Calculated properties

When InSnSb(11-20) surface [P3m1] (6.4 Å film) is calculated with SevenNet-l3i5 (machine-learned potential), the surface energy σ is 0.28 J m-2.
We ran r2SCAN meta-GGA on gallium at the aluminum position (Ga_Al) in L21 ScAu2Al (1 in 8) and found that its ΔE_sub is 0.36 eV.
When CoPtCu2(100) surface [I4/mmm] (3.6 Å film) is calculated with r2SCAN meta-GGA, the mean nearest-neighbour (NN) spacing is 2.510 Å, the slab thickness between the outermost nuclei is 1.770 Å and the shortest nearest-neighbor distance is 2.477 Å.
When a neutral tungsten vacancy defect (Vac_W) (site 2 of 2) in W2TiMoTe8 [P3m1] (36-atom cell) is calculated with HSE06 hybrid DFT, the N(E) within ~0.4 eV of EF is 0.333 states/eV per atom.
When CoCuC8N12 [Cmmm] is calculated with r²SCAN+rVV10 (remark: not the ground state; doubtful), the calculated bandgap is 0.24 eV.
When a (001) film of Ni2PtF8 (about 8 Å thick (on the ordered crystal's own axes), with H for the outermost F) is calculated with r2SCAN meta-GGA, the largest atomic spin magnetic moment is 1.772 μ_B.
We ran HSE06 hybrid DFT on the (110) surface of RhPt2Ni2Al5 [P4/mmm] (4.2 Å film) and found that its N(E) within ~0.2 eV of EF is 0.405 states/eV per atom.
When BaHfP2 [C2/m] is calculated with vdW-DF3-opt1, the cell volume per atom is 23.9 Å³/atom.
We ran SOGGA on a neutral potassium vacancy defect (Vac_K) (site 2 of 2) in K4Hf5O12 [P-3m1] (42-atom cell, from the pure elements) (remark: doubtful: it includes the strain energy of another functional's geometry) and found that its ΔEf is 4.39 eV.
We ran HISS on BaMgAsH(11-20) surface [P3m1] (4.5 Å film) (remark: doubtful: it includes the strain energy of another functional's geometry) and found that its surface energy σ is 0.72 J m-2.
We ran HSE06 hybrid DFT on SiGeO4 [I-4] and found that its cell volume per atom is 15.8 Å³/atom.
We ran DFT (PBEsol) on RuAgO4 [P-1] and found that its lowest Γ-point phonon frequency excluding acoustic modes (imaginary reported as negative) is 65.52 cm-1.
When the (11-20) surface of HgGe2S2 [R-3m] (3.6 Å film) is calculated with r2SCAN meta-GGA, the mean nearest-neighbour (NN) spacing is 2.474 Å, the slab thickness between the outermost nuclei is 1.609 Å and the shortest nearest-neighbor distance is 2.237 Å.
We ran r²SCANh on Ba2CuSi2O7 [P-421m] and found that its calculated energy separation between the highest filled and lowest empty states is 2.777 eV and its largest atomic spin magnetic moment is 0.754 μ_B.
We ran r2SCAN meta-GGA on lithium at the zinc position (Li_Zn) (8-fold site) in Ca3Zn4 [C2/m] (1 in 20) and found that its ΔE_sub is 0.56 eV.
We ran PET-OMat-S (machine-learned potential) on CaPdAuGa2(100) surface [P4/nmm] (8.4 Å film) and found that its surface energy σ is 0.78 J m-2.